r²SCAN+rVV10 predicts that the (010) surface of KTl3V2Sb2O12 [Pm] has a surface formation energy of 0.89 J/m².
r²SCAN predicts that the (101) surface of RbSr3Cu12O16 [C2/m] has a surface formation energy of 0.59 J/m².
r²SCAN+rVV10 predicts that the (111) surface of ScRu2Sb [Fm-3m] has a surface formation energy of 2.61 J/m².
r²SCAN predicts that the (113) facet of Fe<sub>3</sub>Ni intermetallic [Cmmm] has a surface formation energy of 2.51 J/m².